DFT results

Formula	Symmetry	Case	Functional	Remark	Result
3C-SiC	F-43m	Ge on C's site, charge +2, 2 unpaired electrons, no free-carrier scattering, 1e20 defects/cm³	PBEsol (partly with r2SCAN force constants) + T-matrix and Boltzmann transport	the same calculation in r2SCAN missed its lab check on dopants that give free carriers; leaves out scattering by the defect's spin or reorientation; may not be converged in the phonon mesh; rough, as its electronic state depends on the k-points	lattice thermal conductivity at 300 K (with only the defect's mass change) 221 W/(m K)
bare W(100)	-	one impact of a neutral 25 eV He atom, incident along the normal, on a line that passes 0.81 Å from W at the top and 1.67 Å from W 1.5 Å below the top, slab at 0 K	r2SCAN molecular dynamics	not checked against measurements; one trajectory, not a mean	kinetic energy of the reflected He 16.85 eV; share of its energy that the reflected He keeps 67.4 %; exit angle of the reflected He (from the normal) 7 degrees; scattering angle of the reflected He (from its incident direction) 173 degrees
Si(110)-H surface	-	reaction Cl(g) + H* → HCl(g) (abstraction by a radical) at a surface Si atom, 1.25 nm² surface cell	HSE06-D3(BJ)//r2SCAN+rVV10 with a ωB97M-V cluster correction	r2SCAN+rVV10 missed its lab check on barriers; no saddle was found	overall barrier (largest rise from any state to a later one, desorption included) 0.17 eV
α-cristobalite SiO2 cut along the (101) plane and hydroxylated to 4.9 Q³ Si–OH groups per nm²	-	etch step (*O)Si(CH3)3 + HCl(g) → *OH + SiCl(CH3)3(g) (HCl breaking the last Si-O back bond), 1.63 nm² surface cell	r2SCAN+rVV10	this method missed its lab check on barriers	activation barrier (from the adsorbed state) 1.18 eV; transition-state energy (relative to the separated reactants) 0.90 eV; reverse barrier (from the adsorbed products) 1.17 eV; overall barrier (largest rise from any state to a later one, desorption included) 1.18 eV
B-Ta2O5	C2/c	Re on Ta's site	DD-RSH-CAM	-	highest stable charge 2 e; lowest stable charge -3 e
2H-MoS2	P63/mmc	Nb on Mo's site next to interstitial H, 2H polytype, at the measured lattice, charge 0, Cs symmetry, local vibrational mode: the 2nd highest of 3, a bend or wag of H across its bond to S	r2SCAN meta-GGA	the structure may be metastable in r2SCAN	share of the mode's kinetic energy (on the defect's H) 0.77; share of the mode's kinetic energy (on an S 1.36 Å from the defect's H) 0.19; angle of the motion from the c axis (for the defect's H) 80 degrees
aqueous Si–Ge oxidation reaction between H2O2 and the Si(SiH3)2(OH)–GeH3 molecular cluster model of SiGe	-	microsolvated by 3 additional H2O, c(etchant) = 1 mol/L, oxidation in multiple steps	PBE0-D3(BJ)/SMD//B3LYP-D4	this method missed its lab check; in ωB97M-V/SMD it lies below a neighboring minimum, so is no barrier from that side	Gibbs energy of the first transition state relative to the separated reactants (Si-O forms and H transfer, 25 °C) 67.0 kJ/mol
ZrCp(NMe2)3 adsorbed on Ru(0001), with a full layer of H in fcc hollows	-	coverage 0.99 per nm², intact	r2SCAN+rVV10	at best metastable, as a reacted form is lower in r2SCAN+rVV10	shortest nonbonded distance from adsorbate H to surface Ru 2.90 Å; largest change in Zr-C bond length on adsorption -0.059 Å; largest change in Zr-N bond length on adsorption 0.040 Å; largest change in C-H bond length on adsorption -0.012 Å
elementary step SiCl2N(CH3)2* → SiClN(CH3)2* + Cl* on the Ni-terminated (100) surface of δ-Ni2Si (axes b < a < c)	-	-	r2SCAN+rVV10//rev-vdW-DF2	not checked against measurements	reaction energy (each species adsorbed separately) -0.28 eV
Al(CH3CH(CH2)CH3)3 adsorbed on Al/Ir-terminated IrAl(110)	-	-	optB88-vdW//rev-vdW-DF2	the same calculation in rev-vdW-DF2 missed its lab check on binding energies	harmonic free energy of adsorption at 10 Pa (200 °C) -0.49 eV; harmonic free energy of adsorption at 10 Pa (300 °C) -0.17 eV; harmonic free energy of adsorption at 10 Pa (400 °C) 0.14 eV
amorphous In-Ga-Zn oxide (In:Ga:Zn = 4:2:3)	-	O atom (bonded to 2 In, 1 Ga and 1 Zn; 3.08 Å from the defect) at interstitial H (charge -1; as H on metal; nearest metals In at 1.8 Å, Zn at 1.8 Å, Ga at 2.8 Å, In at 2.9 Å and Zn at 3.0 Å)	LAK on r2SCAN geometries	such values missed their lab check; a learned potential made the glass; usually not the lowest form at this charge	quadrupole coupling C_Q of ¹⁷O 2.14 MHz
BeS(g) + e⁻ → Be(g) + S⁻(g)	-	-	CCSD(T)//ωB97X-D3(BJ)	not checked against measurements	thermochemical threshold energy at 0 K 1.14 eV
wurtzite-type AlN with zinc substituted on 12.5% and zirconium on 12.5% of the cation sites	-	cell and ions relaxed to zero stress, single Al36Zn6Zr6N48 SQS cell	HSE06 on r2SCAN+rVV10 geometries	this method missed its lab check	calculated band gap (counting any defect levels) 2.86 eV
reaction TiF4* + SiI3* → TiF3* + SiFI3* on Si-terminated C49-TiSi2(021) (axes a < c < b)	-	-	r2SCAN+rVV10//rev-vdW-DF2	the same calculation in rev-vdW-DF2 missed its lab check; the surface itself rearranges; an adsorbate has partly split; further bonds break past the saddle	activation barrier from the separately adsorbed reactants 0.25 eV
rearranged hydroxyl-terminated (OH) hexagonal La2O3(0001) slab in which Cl atoms replace 5.0 OH groups per nm²	-	1.20 nm² surface cell	r2SCAN+rVV10	a rebuilt layer, which a real surface needn't reach	mean Bader charge (added Cl bonded to 3 La) -0.76 e; mean Cl-La bond length (added Cl bonded to 3 La) 2.995 Å
adlayer of MoCp on Si-terminated Mo3Si(110)	-	surface cell area 1.35 nm²	RPBE//rev-vdW-DF2	not checked against measurements; a forced packing, past saturation	mean formation energy per adsorbate (5.2 per nm², against Mo(s), CH4(g) and H2(g)) 7.44 eV
marcasite-type CoAs2	-	at the r2SCAN equilibrium geometry, lattice constants ordered c < a < b	LAK	-	ballistic conductance per area (across the (001) plane) 0.522 ×10¹⁵ S/m²; ballistic conductance per area (across the (100) plane) 0.200 ×10¹⁵ S/m²; ballistic conductance per area (across the (010) plane) 0.203 ×10¹⁵ S/m²; ballistic conductance per area (across the (110) plane) 0.199 ×10¹⁵ S/m²; ballistic conductance per area (across the (101) plane) 0.452 ×10¹⁵ S/m²; ballistic conductance per area (across the (011) plane) 0.461 ×10¹⁵ S/m²
the reaction NH* + O* → OH* + N* on Cu(111)	-	-	harmonic transition-state theory on rev-vdW-DF2	this method missed its lab check on barriers	log10 of the forward rate constant in s⁻¹ (200 °C, per site at unit coverages) -1.7; log10 of the forward rate constant in s⁻¹ (300 °C, per site at unit coverages) 0.9; log10 of the forward rate constant in s⁻¹ (400 °C, per site at unit coverages) 2.8; log10 of the backward rate constant in s⁻¹ (300 °C, per site at unit coverages) 6.4
F atom loss from gas-phase CF3CF=CHF to form CF3CCHF	-	parent molecule: (Z)-1,2,3,3,3-pentafluoropropene	CCSD(T)//ωB97X-D3(BJ)	not checked against measurements	bond dissociation energy at 0 K 5.20 eV
monoclinic HfO2	-	complex formed by a vacant O site and a Ti atom occupying a Hf lattice site, charge -1, spin 1/2, on the O site with 3 Hf at a mean 2.08 Å, about C1 symmetry, nucleus: Hf with 6 O at 2.03 to 2.27 Å, 3.31 Å from the atom with the most spin	r2SCAN on HSE06 geometries	-	net spin on the atom (in its Voronoi cell) -0.045 electrons
gaseous Fe(acac)	-	name: (acetylacetonato)iron	PBE0-D3(BJ)//ωB97X-D3(BJ)	a ground state's spin is unsure	electronic energy of the quartet relative to the sextet 0.24 eV
InGaZnO4 in a low-density amorphous state at 5.53 g/cm³	-	O atom (bonded to 2 In and 1 Ga; 2.85 Å from the defect) at an O vacancy holding one H (charge +1; as H on metal; the missing O was bonded to 2 In and 1 Ga; nearest metals In at 2.0 Å, In at 2.2 Å, Ga at 2.9 Å, Ga at 3.1 Å and Zn at 3.2 Å)	HSE06 on r2SCAN geometries	such values missed their lab check; a learned potential made the glass	quadrupole coupling C_Q of ¹⁷O 4.91 MHz
MgZn2-type Na2Ba	-	r2SCAN-optimized geometry	PBEsol + Boltzmann transport with a constant mean free path	the same calculation in r2SCAN missed its lab check; a lower, magnetic state may exist	apparent carrier density from the size of the mean Hall coefficient at 295 K 0.466 ×10²² cm⁻³; Hall mobility at 295 K per nm of mean free path 3.33 cm²/(V s)
amorphous oxide of In and Ga in the atomic ratio 1:1	-	In atom (neighbours O at 2.12, 2.13, 2.14, 2.15 and 2.31 Å; nearest metal In at 3.43 Å; 4.74 Å from the defect) at an O vacancy (charge +1; the missing O was bonded to 1 In and 2 Ga; nearest metals In at 1.5 Å, Ga at 1.8 Å, Ga at 3.5 Å, Ga at 3.5 Å and In at 3.5 Å)	LAK on r2SCAN geometries	not checked against measurements; a learned potential made the glass; the isotropic part lacks core polarization; this form is never the stable one in HSE06	isotropic ¹¹⁵In hyperfine coupling 39.9 MHz; principal ¹¹⁵In hyperfine value (smallest in size) 37.8 MHz; principal ¹¹⁵In hyperfine value (middle in size) 38.3 MHz; principal ¹¹⁵In hyperfine value (largest in size) 43.7 MHz